With RPBE ΔSCF on r2SCAN+rVV10 geometries, we obtain for a surface Ti atom (bonded to 5 N, and to O of the adsorbate; 0.5 Å above the adsorbate-free surface's top heavy atom) beside reacted N2O (split into N2 (on Ti) and O (on Ti)) on bare TiN(100) (coverage 0.86 per nm²) (remark: its lab check passed, but had no case like this; other products may be lower) a Ti 2p3/2 binding energy shift relative to the substrate peak of 0.28 eV.
With RPBE ΔSCF on r2SCAN+rVV10 geometries, we obtain for a surface Ti atom (bonded to 8 Si, and to 5 C of the adsorbate; 0.5 Å above the adsorbate-free surface's top heavy atom) beside reacted Pt(MeCp)Me3 (split into C3H9Pt (on Si and Ti) and C6H7 (on Ti)) on bare C54-phase TiSi2(001) (at a coverage of 0.64/nm²) (remark: its lab check passed, but had no case like this; the thin slab distorts; the surface is metastable, as it has a lower form; other products may be lower) a Ti 2p3/2 binding energy shift relative to the substrate peak of 0.86 eV.